DFT results

According to rVV10, AlB2-type TiB2 in P6/mmm has a N(E) within ~0.4 eV of EF of 0.142 states/eV per atom. At the r2SCAN level, In₄Bi₃Sb in I4mm (remark: doubtful: it relaxed to a cell whose proportions differ from the given one's by over 8%) shows a N(E) within ~0.4 eV of EF of 0.323 states/eV per atom, a highest Γ-point phonon frequency of the simulation cell of 146.6 cm-1 and a ΔE_mix vs. P4/nmm InBi and P4/nmm InSb of 1.067 meV per atom. According to PBEsol, Nb3Ir in Pm-3n has a N(E) within ~0.4 eV of EF of 0.763 states/eV per atom and a highest Γ-point phonon frequency of the simulation cell of 291.5 cm-1. According to SCAN+rVV10, ordered InSb₀.₇₅As₀.₂₅ in Pm3̄m has a N(E) within ~0.4 eV of EF of 0.540 states/eV per atom.